Simulation summary

Q: What does r²SCAN+D3(BJ) give for HfGeSeTe3 in Cmc21, #36 (under 2 GPa pressure)?
A: The d_max from Hf to its first coordination shell is 2.986 Å and the relative change in volume ΔV/V0 is -6.473 %.

Q: What does r2SCAN give for CaPb2Hf3O9 in Cmmm, #65?
A: The d_max from Hf to its first coordination shell is 2.068 Å.

Task: estimate the r2SCAN result for Hf6AlGaN2 in Amm2, #38 (+0.8% [001] uniaxial strain).
Answer: d_max from Hf to its first coordination shell 2.260 Å and average Poisson strain -0.212 %

Task: estimate the PBEsol result for Sc3HfCo4 in Pmmm, #47 (biaxially strained by +0.75% in the (001) plane).
Answer: d_max from Hf to its first coordination shell 2.693 Å and out-of-plane strain normal to (001) -0.644 %

Q: What does r2SCAN give for HfTiMo2O10 in P-1, #2?
A: The d_max from Hf to its first coordination shell is 2.129 Å.

Q: What does rev-vdW-DF2 give for HfZrV2Se8 in P2/m, #10 (under 4 GPa pressure)?
A: The d_max from Hf to its first coordination shell is 2.628 Å and the relative change in volume ΔV/V0 is -8.220 %.

Task: estimate the r2SCAN result for Hf3PbO in Cmcm, #63 (biaxially strained by -1% in the (010) plane).
Answer: d_max from Hf to its first coordination shell 2.381 Å and out-of-plane strain normal to (010) 1.034 %

Q: What does r2SCAN give for AlWTiHf2N5 in Imm2, #44 (-2% [010] uniaxial strain)?
A: The d_max from Hf to its first coordination shell is 2.309 Å and the average Poisson strain is 0.437 %.